Simulation summary

[r2SCAN+rVV10] SiH₂Cl₂/cubic TaN(100) adsorption system (bare surface, distorted), adsorbed without dissociation, 0.65/nm² (remark: the thin slab distorts; the surface is metastable, as it has a lower form; at best metastable, as a reacted form is lower in r2SCAN+rVV10): minimum Cl-Ta distance between adsorbate Cl and surface Ta = 2.56 Å, minimum Si-N distance between adsorbate Si and surface N = 1.75 Å, largest Si-Cl bond length change, adsorbed minus free molecule = 0.326 Å, largest Si-H bond length change, adsorbed minus free molecule = 0.002 Å